Calculated properties

TASK gives an O vacancy near the HfO2/Ga-terminated GaAs(001) interface (2.3 Å into the amorphous HfO2 from interface 2, the lower cation-terminated (001) face of GaAs against HfO2, at a site bonded to 3 Hf) (remark: one site in one model; one charge is only metastable; the glass itself may hold the carrier; the defect moves or rebonds away from this site; not converged with the cell's size; a charge may be bound only by the small cell; a lower structure may be missing; the same calculation in HSE06 missed its lab check) a +2/+1 CTL relative to the GaAs VBM of 2.44 eV.

HSE06 hybrid DFT gives an As vacancy with added H near the interface of Al2O3 on Ga-terminated GaAs(001) (1.7 Å into the GaAs from interface 1, the upper cation-terminated (001) face of GaAs against Al2O3) (remark: one site in one model; a metastable level; the passivant doesn't stay bonded at the defect; includes a wider rearrangement of the stack; its depth differs with its charge; this method missed its lab check) a +4/+3 CTL relative to the GaAs VBM of 0.34 eV, a +2/+1 CTL relative to the GaAs VBM of 0.50 eV and a +1/0 CTL relative to the GaAs VBM of 0.20 eV.